At the GGA-PBEsol level, silver replacing palladium (site 3 of 4) in TiPd$_9$Al$_2$ (No. 123) (substitution level 1/36) shows a substitution energy E$_{sub}$ of 0.4 eV. According to optB88-vdW, S substituting for Te (site 1 of 2) in mitrofanovite Pt3Te4 (R-3m) (1 in 16) (remark: doubtful: it includes the strain energy of another functional's geometry) has a substitution energy E$_{sub}$ of -0.1 eV. According to r2SCAN meta-GGA, gallium replacing tin in Mg$_3$Au$_4$Sn (No. 229) (substitution level 1/4) has a substitution energy E$_{sub}$ of -0.6 eV. According to r2SCAN meta-GGA, Mg substituting for Ag in La2RuAgC (P4/mmm) (1 in 6) has a substitution energy E$_{sub}$ of 0.4 eV. At the PET-OMat-S (machine-learned potential) level, boron replacing carbon (next to 3 Nb and 3 Zr) in ZrNb$_3$Al$_2$C$_2$ (No. 156) (substitution level 1/8) shows a substitution energy E$_{sub}$ of 0.8 eV. At the BEEF-vdW level, In substituting for Zn in Co3ZnC (R-3m) (1 in 7) (remark: doubtful: it includes the strain energy of another functional's geometry) shows a substitution energy E$_{sub}$ of 0.2 eV. According to BLYP, Ag substituting for Sr in SrCa2WN4 (Pmn21) (1 in 4) (remark: doubtful: it includes the strain energy of another functional's geometry) has a substitution energy E$_{sub}$ of 4.8 eV. According to mBEEF, zirconium replacing calcium in CaAg$_2$ (No. 74) (substitution level 1/8) (remark: doubtful: it includes the strain energy of another functional's geometry) has a substitution energy E$_{sub}$ of 1.8 eV. At the PET-OMat-S (machine-learned potential) level, zinc replacing germanium (9-fold site) in LaNi$_6$Ge$_4$ (No. 187) (substitution level 1/12) shows a substitution energy E$_{sub}$ of 0.9 eV. At the r2SCAN meta-GGA level, magnesium replacing calcium in CaTi$_2$O$_4$ (No. 63) (substitution level 1/6) shows a substitution energy E$_{sub}$ of 1.5 eV. At the r2SCAN meta-GGA level, Hg substituting for Al (4-fold site) in ScNiAl4 (P21/m) (1 in 16) shows a substitution energy E$_{sub}$ of 1.2 eV. According to r2SCAN meta-GGA, cadmium replacing indium in Ba$_2$RuInO$_6$ (No. 225) (substitution level 1/4) (remark: not the ground state) has a substitution energy E$_{sub}$ of 2.2 eV. According to vdW-DF, Mn substituting for Ni in CuNiIrS4 (Imma) (1 in 4) has a substitution energy E$_{sub}$ of -1.1 eV. According to BEEF-vdW, tantalum replacing yttrium in cubic Laves phase YCo$_2$ (No. 227) (substitution level 1/8) (remark: doubtful: it includes the strain energy of another functional's geometry) has a substitution energy E$_{sub}$ of 0.8 eV. According to DFT-LDA, zinc replacing nickel in Na$_2$NiH$_4$ (No. 139) (substitution level 1/9) (remark: doubtful: it includes the strain energy of another functional's geometry) has a substitution energy E$_{sub}$ of 1.0 eV. According to r2SCAN meta-GGA, cadmium replacing gallium in orthorhombic gallium sesquiselenide (substitution level 1/18) has a substitution energy E$_{sub}$ of 0.7 eV. According to PET-MAD-S 1.6 (machine-learned potential), tungsten replacing molybdenum (8-fold site) in Mo$_5$Ge$_3$C (No. 193) (substitution level 1/20) has a substitution energy E$_{sub}$ of 0.6 eV. According to SG4, antimony replacing aluminum in D03 Cu$_3$Al (substitution level 1/8) has a substitution energy E$_{sub}$ of 1.2 eV. At the r2SCAN meta-GGA level, Sn substituting for Bi in CsNaTlBi (R3m) (1 in 8) shows a substitution energy E$_{sub}$ of 1.1 eV. At the r2SCAN meta-GGA level, lead replacing indium (site 1 of 2) in InAlP$_2$ (No. 39) (substitution level 1/8) shows a substitution energy E$_{sub}$ of 1.7 eV. At the MACE-MPA-0 (machine-learned potential) level, germanium replacing phosphorus (next to 4 In) in In$_5$GaP$_4$As$_2$ (No. 115) (substitution level 1/8) shows a substitution energy E$_{sub}$ of 0.9 eV. At the GGA-PBEsol level, selenium replacing tellurium (site 1 of 3) in Cd$_2$Hg$_2$STe$_3$ (No. 25) (substitution level 1/12) shows a substitution energy E$_{sub}$ of -0.2 eV. According to r2SCAN meta-GGA, Nb substituting for Ge in A15 Mo3Ge (Pm-3n) (1 in 8) has a substitution energy E$_{sub}$ of 1.2 eV. At the rVV10 level, Pb substituting for Al in L12 TiAl3 (Pm-3m) (1 in 24) (remark: doubtful: it includes the strain energy of another functional's geometry) shows a substitution energy E$_{sub}$ of 2.5 eV. At the r2SCAN meta-GGA level, indium replacing aluminum (site 1 of 2) in Co$_2$NiCuAl$_4$ (No. 38) (substitution level 1/16) shows a substitution energy E$_{sub}$ of 1.7 eV. At the mBEEF level, Sc substituting for Bi in rhombohedral Bi2Se3 (R-3m) (1 in 14) (remark: doubtful: it includes the strain energy of another functional's geometry) shows a substitution energy E$_{sub}$ of -3.8 eV. At the r2SCAN+D3(BJ) level, zirconium replacing tantalum in Ba$_3$Ta$_2$O$_8$ (No. 166) (substitution level 1/4) shows a substitution energy E$_{sub}$ of 2.7 eV. According to HSE06 hybrid DFT, bismuth replacing silicon (9-fold site) in ScRuSi (No. 189) (substitution level 1/9) has a substitution energy E$_{sub}$ of 1.9 eV. According to SOGGA11, Se substituting for S in Mg3CdS4 (P-43m) (1 in 16) has a substitution energy E$_{sub}$ of 0.1 eV. According to r2SCAN meta-GGA, selenium replacing molybdenum in cubic perovskite BaMoO$_3$ (No. 221) (substitution level 1/8) (remark: doubtful: the cell's symmetry or starting geometry may have kept it from a lower structure) has a substitution energy E$_{sub}$ of 6.3 eV. At the r2SCAN+SOC level, zirconium replacing hafnium in HfNb$_2$C$_2$ (No. 12) (substitution level 1/7) (remark: doubtful: it includes the strain energy of another functional's geometry) shows a substitution energy E$_{sub}$ of 0.0 eV. According to DFT-LDA, Pt substituting for Ge in alpha-PbO2-type GeO2 (Pbcn) (1 in 16) (remark: doubtful: it includes the strain energy of another functional's geometry) has a substitution energy E$_{sub}$ of 3.6 eV.